1. ZnIn2Te2Se2 in P1: r²SCAN+rVV10 Pugh's ratio B/G 1.89, P-wave velocity V<sub>P</sub> 3.25 km s⁻¹, transverse speed of sound 1.81 km s⁻¹, Debye sound velocity v<sub>D</sub> 2.02 km s⁻¹, Θ<sub>D</sub> 193 K, lower limit of lattice thermal conductivity 0.40 W/(m·K)
2. PdSiTe<sub>3</sub> in C2/m: r²SCAN+rVV10 elastic tensor component C<sub>44</sub> 22.1 GPa, elastic tensor component C<sub>55</sub> 7.0 GPa, elastic tensor component C<sub>66</sub> 9.1 GPa, elastic tensor component C<sub>15</sub> 1.2 GPa, elastic tensor component C<sub>25</sub> -0.1 GPa, elastic tensor component C<sub>35</sub> -0.1 GPa